We ran r2SCAN+rVV10//rev-vdW-DF2 on an adlayer of OH on Si-terminated CoSi2(111) (1.12 nm² cell) (remark: not checked against measurements; the surface itself rearranges) and found that its average formation energy per adsorbate with respect to H$_2$O and H$_2$ gases, 13.5 adsorbates/nm² is -1.20 eV.
We ran RPBE//rev-vdW-DF2 on a layer of Me-amd* on Rh(111) (1.57 nm² cell, Me-amd: N,N'-dimethylacetamidinate) (remark: not checked against measurements; a forced packing, past saturation) and found that its coverage-dependent average formation energy per adsorbate, θ = 4.5 nm⁻², relative to CH$_4$, NH$_3$ and H$_2$ in the gas phase is 7.03 eV.
We ran rev-vdW-DF2 on an adlayer of C2H5 on Al-terminated γ-TiAl(110) (1.37 nm² cell) (remark: not checked against measurements; the surface itself rearranges) and found that its average formation energy per adsorbate with respect to CH$_4$ and H$_2$ gases, 6.6 adsorbates/nm² is 1.27 eV.
When CN adlayer/TiSi(210) (Si-terminated, b < c < a) (A = 0.97 nm²) is calculated with RPBE//rev-vdW-DF2 (remark: not checked against measurements; the surface itself rearranges; at best metastable in rev-vdW-DF2), the coverage-dependent average formation energy per adsorbate, θ = 11.3 nm⁻², relative to CH$_4$, NH$_3$ and H$_2$ in the gas phase is 3.55 eV.
When HCOO-covered Ru(10-15) (A = 1.35 nm²) is calculated with optB88-vdW//rev-vdW-DF2, the coverage-dependent average formation energy per adsorbate, θ = 8.9 nm⁻², relative to H$_2$O, CH$_4$ and H$_2$ in the gas phase is 0.79 eV.
We ran RPBE//rev-vdW-DF2 on an atomic O adlayer on the Sc/Si-terminated ScSi(010) surface (c < a < b) (A = 1.16 nm²) (remark: not checked against measurements; lies above a mixture of thinner and denser layers in rev-vdW-DF2; the program warned about an electronic state) and found that its mean energy of formation per adsorbate from O$_2$(g) at 5.2 per nm² is -3.67 eV and its mean energy of formation per adsorbate from O$_2$(g) at 6.9 per nm² is -3.71 eV.
When an adlayer of atomic F on Si-terminated hexagonal MoSi2(10-11) (1.07 nm² cell) is calculated with rev-vdW-DF2 (remark: not checked against measurements; the surface itself rearranges; lies above a mixture of thinner and denser layers in rev-vdW-DF2), the mean energy of formation per adsorbate from F$_2$(g) at 5.6 per nm² is -3.94 eV.
We ran rev-vdW-DF2 on a layer of adsorbed Zr atoms on Si-terminated ZrSi$_2$(021) (c < a < b setting) (A = 0.92 nm²) (remark: not checked against measurements; at best metastable in rev-vdW-DF2; lies above a mixture of thinner and denser layers in rev-vdW-DF2) and found that its mean energy of formation per adsorbate from Zr(s) at 2.2 per nm² is -0.24 eV.
We ran RPBE//rev-vdW-DF2 on adsorbed CH on the Al/Sc-terminated (111) surface of Al$_3$Sc (A = 1.16 nm²) (remark: not checked against measurements) and found that its average formation energy per adsorbate with respect to CH$_4$ and H$_2$ gases, 0.9 adsorbates/nm² is 1.71 eV and its average formation energy per adsorbate with respect to CH$_4$ and H$_2$ gases, 3.4 adsorbates/nm² is 1.52 eV.
When NH-covered Ni(111) (A = 0.85 nm²) is calculated with optB88-vdW//rev-vdW-DF2 (remark: not checked against measurements; the surface itself rearranges; at best metastable in rev-vdW-DF2), the average formation energy per adsorbate with respect to NH$_3$ and H$_2$ gases, 15.3 adsorbates/nm² is 0.80 eV.
We ran RPBE//rev-vdW-DF2 on an adlayer of N(CH3)2 on Ni-terminated δ-Ni2Si(100) (axes b < a < c) (1.05 nm² cell) (remark: not checked against measurements) and found that its coverage-dependent average formation energy per adsorbate, θ = 1.0 nm⁻², relative to CH$_4$, NH$_3$ and H$_2$ in the gas phase is 2.21 eV, its coverage-dependent average formation energy per adsorbate, θ = 1.9 nm⁻², relative to CH$_4$, NH$_3$ and H$_2$ in the gas phase is 2.22 eV, its coverage-dependent average formation energy per adsorbate, θ = 2.9 nm⁻², relative to CH$_4$, NH$_3$ and H$_2$ in the gas phase is 2.37 eV, its coverage-dependent average formation energy per adsorbate, θ = 3.8 nm⁻², relative to CH$_4$, NH$_3$ and H$_2$ in the gas phase is 2.45 eV, its coverage-dependent average formation energy per adsorbate, θ = 4.8 nm⁻², relative to CH$_4$, NH$_3$ and H$_2$ in the gas phase is 2.70 eV and its coverage-dependent average formation energy per adsorbate, θ = 5.7 nm⁻², relative to CH$_4$, NH$_3$ and H$_2$ in the gas phase is 3.05 eV.
When CN adsorbed on Ru/Si-terminated CsCl-type RuSi(110) (A = 0.97 nm²) is calculated with RPBE//rev-vdW-DF2 (remark: not checked against measurements; the surface itself rearranges; at best metastable in rev-vdW-DF2), the coverage-dependent average formation energy per adsorbate, θ = 12.3 nm⁻², relative to CH$_4$, NH$_3$ and H$_2$ in the gas phase is 3.92 eV.
We ran rev-vdW-DF2 on an adlayer of Me-amd on Al-terminated RuAl(100) (1.07 nm² cell, Me-amd: N,N'-dimethylacetamidinate) (remark: not checked against measurements; a forced packing, past saturation) and found that its coverage-dependent average formation energy per adsorbate, θ = 4.7 nm⁻², relative to CH$_4$, NH$_3$ and H$_2$ in the gas phase is 3.39 eV and its coverage-dependent average formation energy per adsorbate, θ = 5.6 nm⁻², relative to CH$_4$, NH$_3$ and H$_2$ in the gas phase is 4.65 eV.
When an adlayer of CN on Si-terminated PtSi(011) (axes b < a < c) (1.58 nm² cell) is calculated with rev-vdW-DF2 (remark: not checked against measurements; the surface itself rearranges; lies above a mixture of thinner and denser layers in rev-vdW-DF2), the coverage-dependent average formation energy per adsorbate, θ = 7.6 nm⁻², relative to CH$_4$, NH$_3$ and H$_2$ in the gas phase is 2.76 eV.
We ran optB88-vdW//rev-vdW-DF2 on N(CH$_3$)$_2$-covered Mo(111) (A = 1.2 nm²) and found that its coverage-dependent average formation energy per adsorbate, θ = 5.8 nm⁻², relative to CH$_4$, NH$_3$ and H$_2$ in the gas phase is 0.97 eV.
We ran RPBE//rev-vdW-DF2 on an adlayer of TiCp on N/Ti-terminated TiN(100) (1.07 nm² cell) (remark: not checked against measurements) and found that its average formation energy per adsorbed species at 0.9 per square nanometre, referred to solid titanium and the gases CH$_4$ and H$_2$ is 6.37 eV, its average formation energy per adsorbed species at 2.8 per square nanometre, referred to solid titanium and the gases CH$_4$ and H$_2$ is 5.95 eV, its average formation energy per adsorbed species at 3.7 per square nanometre, referred to solid titanium and the gases CH$_4$ and H$_2$ is 6.10 eV, its average formation energy per adsorbed species at 4.7 per square nanometre, referred to solid titanium and the gases CH$_4$ and H$_2$ is 6.69 eV and its average formation energy per adsorbed species at 5.6 per square nanometre, referred to solid titanium and the gases CH$_4$ and H$_2$ is 7.19 eV.
We ran RPBE//rev-vdW-DF2 on P adatom overlayer on Co(0001) (A = 0.85 nm²) (remark: not checked against measurements) and found that its average formation energy per adsorbate with respect to PH$_3$ and H$_2$ gases, 14.1 adsorbates/nm² is -0.57 eV, its average formation energy per adsorbate with respect to PH$_3$ and H$_2$ gases, 16.5 adsorbates/nm² is -0.44 eV and its average formation energy per adsorbate with respect to PH$_3$ and H$_2$ gases, 18.8 adsorbates/nm² is -0.34 eV.
We ran r2SCAN+rVV10//rev-vdW-DF2 on an adlayer of atomic H on Al-terminated Al3Ti(110) (1.4 nm² cell) (remark: not checked against measurements) and found that its mean energy of formation per adsorbate from H$_2$(g) at 0.7 per nm² is -0.18 eV, its mean energy of formation per adsorbate from H$_2$(g) at 4.3 per nm² is -0.15 eV, its mean energy of formation per adsorbate from H$_2$(g) at 6.4 per nm² is -0.15 eV, its mean energy of formation per adsorbate from H$_2$(g) at 8.6 per nm² is -0.15 eV, its mean energy of formation per adsorbate from H$_2$(g) at 10.7 per nm² is -0.15 eV and its mean energy of formation per adsorbate from H$_2$(g) at 12.9 per nm² is -0.14 eV.
When an adlayer of atomic Cl on Ir(111) (1.03 nm² cell) is calculated with r2SCAN+rVV10//rev-vdW-DF2, the mean energy of formation per adsorbate from Cl$_2$(g) at 1.0 per nm² is -2.10 eV, the mean energy of formation per adsorbate from Cl$_2$(g) at 1.9 per nm² is -2.06 eV, the mean energy of formation per adsorbate from Cl$_2$(g) at 3.9 per nm² is -2.01 eV, the mean energy of formation per adsorbate from Cl$_2$(g) at 4.8 per nm² is -1.98 eV, the mean energy of formation per adsorbate from Cl$_2$(g) at 6.8 per nm² is -1.94 eV and the mean energy of formation per adsorbate from Cl$_2$(g) at 7.8 per nm² is -1.91 eV.
We ran optB88-vdW//rev-vdW-DF2 on adsorbed CH on the Si/Ti-terminated (0001) surface of Ti$_5$Si$_3$ (A = 1.44 nm²) (remark: not checked against measurements; the surface itself rearranges; its magnetic state may differ from rev-vdW-DF2's) and found that its average formation energy per adsorbate with respect to CH$_4$ and H$_2$ gases, 9.0 adsorbates/nm² is 1.14 eV.
We ran RPBE//rev-vdW-DF2 on a layer of N(CH$_3$)$_2$ adsorbed on the silicon-terminated (021) face of C49-TiSi$_2$ (indexed with a < c < b) (A = 1.36 nm²) (remark: not checked against measurements; the surface itself rearranges; may be far too high, as forms that rebuild the surface were set aside) and found that its coverage-dependent average formation energy per adsorbate, θ = 6.6 nm⁻², relative to CH$_4$, NH$_3$ and H$_2$ in the gas phase is 3.40 eV and its coverage-dependent average formation energy per adsorbate, θ = 7.4 nm⁻², relative to CH$_4$, NH$_3$ and H$_2$ in the gas phase is 3.81 eV.
We ran optB88-vdW//rev-vdW-DF2 on an adlayer of atomic Si on Si-terminated tetragonal WSi2(112) (A = 1.24 nm²) (remark: not checked against measurements) and found that its average formation energy per adsorbate with respect to SiH$_4$ and H$_2$ gases, 0.8 adsorbates/nm² is 0.01 eV, its average formation energy per adsorbate with respect to SiH$_4$ and H$_2$ gases, 2.4 adsorbates/nm² is -0.02 eV, its average formation energy per adsorbate with respect to SiH$_4$ and H$_2$ gases, 4.8 adsorbates/nm² is -0.06 eV and its average formation energy per adsorbate with respect to SiH$_4$ and H$_2$ gases, 12.1 adsorbates/nm² is 0.06 eV.
When a layer of adsorbed CH3C(NCH3)2 on the Al/Rh-terminated RhAl(110) slab (1.01 nm² cell, Me-amd: N,N'-dimethylacetamidinate) is calculated with r2SCAN+rVV10//rev-vdW-DF2 (remark: not checked against measurements; a forced packing, past saturation), the coverage-dependent average formation energy per adsorbate, θ = 4.9 nm⁻², relative to CH$_4$, NH$_3$ and H$_2$ in the gas phase is 4.91 eV.
When an adlayer of CH3CH(CH2)CH3 on Al-terminated Al3Ta(110) (1.4 nm² cell) is calculated with RPBE//rev-vdW-DF2 (remark: not checked against measurements), the average formation energy per adsorbate with respect to CH$_4$ and H$_2$ gases, 5.0 adsorbates/nm² is 3.98 eV and the average formation energy per adsorbate with respect to CH$_4$ and H$_2$ gases, 5.7 adsorbates/nm² is 4.48 eV.